Formula	Symmetry	Case	Theory	Remark	Result
Al5 Ru6 W1	Cmmm	-	DFT (r2SCAN)	-	Θ_D (elastic) 513.5 K
Mo8Co	I4/mmm	-	DFT (r2SCAN)	doubtful: two programs disagree under PBEsol	magnetization M 0.31 Bohr magnetons per atom
BaAgNaSe2	Cmme	-	DFT (r2SCAN)	-	calculated band gap 1.56 eV
S8 Sn3 Zr1	Cm	-	r2SCAN-L	doubtful: it includes the strain energy of another functional's geometry	ΔH_f -0.79 eV atom⁻¹
C1 Hg1 N2	P2₁/c	ε_biax = -1.5% in the (001) plane	optPBE-vdW	-	median photon energy of the optical transitions 5.845 eV; strain-induced change in total energy 1.873 meV per atom; mean biaxial stress (tension positive) -1.095 GPa
Hg4 S2 Se1 Te1	P3m1	-	DFT-LDA	-	calculated band gap 0.00 eV
Cs1 Lu1 Te2	P6₃/mmc	-	CAM-B3LYP+SOC	-	elastic stiffness coefficient c33 56.09 GPa; elastic stiffness coefficient c44 17.09 GPa; Hill-averaged Poisson ratio 0.246; longitudinal wave velocity of the polycrystalline aggregate 2.982 km s⁻¹; aggregate shear-wave velocity V_S 1.730 km s⁻¹; Θ_D (elastic) 168.2 K
Co3 Fe1 Mn1 Ni3	Cccm	ε_biax = -2% in the (001) plane	MACE-MPA-0 (machine-learned potential)	-	strain-induced change in total energy 7.555 meV per atom; mean biaxial stress (tension positive) -5.739 GPa